non-crystalline Ga-Zn oxide of metal composition Ga:Zn = 1:2, O atom (bonded to 2 Ga and 1 Zn; 2.81 Å from the defect) at interstitial H (charge -1; as H on metal; nearest metals Ga at 1.6 Å, Ga at 2.4 Å, Zn at 3.0 Å, Zn at 3.2 Å and Zn at 3.3 Å) by r²SCAN (remark: such values missed their lab check; a learned potential made the glass; usually not the lowest form at this charge; includes a lasting rearrangement of the glass) → oxygen-17 quadrupolar coupling C_Q 4.72 MHz, quadrupole asymmetry parameter η 0.77
H_i near the a-Al₂O₃/a-SiO₂ interface, d = 4.3 Å from interface 2 into a-SiO₂, bonding: 1 O (q = +1), 1 Si (q = -1), EF = VBM of a-Al₂O₃, reference: molecular H₂ by HSE06 (remark: one site in one model; not checked against measurements) → formation energy of the -1 charge state 5.54 eV
cubic ZnS (F-43m) with I on 1.56% of the S sites (4.0×10²⁰ cm⁻³), periodic array of neutral dopants, at the undoped r2SCAN lattice, no spin-orbit coupling by r²SCAN (remark: the same calculation in HSE06 missed its lab check) → EF − EV 3.422 eV, energy upshift ΔE of the fundamental absorption edge 0.780 eV, electron optical effective mass 0.362 m_0, unscreened plasma energy ħω_p 1.23 eV
OH-terminated α-cristobalite SiO₂(101) bearing 4.9 single Si–OH groups per square nanometer, Mn atom (in HMnO; bonded to O, and to 2 O of the surface) of the adsorbed product of the step O-Mn(EtCp)* + H2O → O-Mn(OH)* + EtCpH (earlier: Mn(EtCp)2 binds at O-H and loses EtCp as EtCpH), surface concentration Γ = 0.61 nm⁻² by r2SCAN on r2SCAN+rVV10 geometries (remark: the product may have lower forms; less sure, as electrons probably drifted into a level that the hole pulls down) → Bader charge on core-ionised Mn, counting the hole's positive charge 1.71 e, local spin moment of Mn in the presence of the core hole 3.81 μ_B, adsorbate Bader electron gain in the core-hole state (overstates charge transfer) 0.54
4H-SiC with a nitrided SiO₂ dielectric on its polar faces, O atom (bonded to 2 Si at 1.60 to 1.69 Å with an angle of 115°; 2.3 Å from the defect's centre; 2.8 Å into the amorphous SiO2 from the interface at the Si face (0001) of 4H-SiC) at interstitial H (charge -1; 3.1 Å into the amorphous SiO2 from the interface at the Si face (0001) of 4H-SiC) in a stack by PBEsol ΔSCF on HSE06 geometries (remark: atoms' shifts narrowly missed their lab check; one small model of the interface) → ΔBE (O 1s, same atom, with defect minus without) -1.83 eV, O 1s binding-energy shift excluding final-state screening, vs. the same atom with no defect -1.52 eV, core-hole screening contribution to the O 1s shift with respect to the same atom in the absence of the defect -0.31 eV
oxygen vacancy (V_O) in amorphous indium tin oxide with In:Sn = 5:1, average over sites by HSE06 (relaxed in HSE06) (remark: a learned potential made the glass; not checked against measurements; the RPA puts such levels lower in energy; some of its traps are shallow in r2SCAN, and may ionise in a larger cell; leaves out sites that trap nothing; at some sites another trap is over 1 eV lower) → (0/2+) transition level below the conduction band -0.73 eV, energy of the conduction band minimum relative to the (+2/0) transition level, after any downhill hop at each charge -0.97 eV
adsorbate-free GaP(110), etch step COF2(g) → COF (on 1 P) + F (on 1 Ga) (COF2 breaking its C-F bond), 1.25 nm² surface cell by rev-vdW-DF2//r2SCAN+rVV10 (remark: not checked against measurements; the path starts from an adduct; the saddle covers only a later part of the step; the saddle covers only part of the step) → reverse activation energy 0.57 eV
reaction Ru(C6H6)(tmm)* → Ru(cyclo[CCHCHCHCHCH])(tmm)* + H* on Ru(0001) precovered with 7.5 NH per nm², 1.59 nm² cell, tmm: trimethylenemethane by optB88-vdW//rev-vdW-DF2 (remark: the same calculation in rev-vdW-DF2 missed its lab check on clean surfaces' barriers; the layer has a lower arrangement that the search missed; the barrier may be too high, as the path starts above the reactants' lowest state) → barrier height from the adsorbed reactant to the transition state 0.61 eV, difference in gas-referenced transition-state energy between the covered and clean surfaces (covered − clean) 0.67 eV